Calculated properties

- ZrSiTe (P4/nmm), (100) surface, 14.9 Å film: PBEsol work function 4.2 eV